compound	symmetry	system	theory	remark	result
hexagonal Ti6Sn5	-	(10-10) slab, terminated by 2 Sn, with 2 Ti beneath	r2SCAN meta-GGA	-	WF 4.5 eV
SnSiSe3	P21/c	N on Se's site, site 4e at 0.51 0.72 0.81, in the growth that favours it most	r2SCAN+rVV10 with HSE06 band edges	further charges may be stable	formation energy at the VBM for charge state 0 2.35 eV; formation energy at the VBM for charge state -1 2.67 eV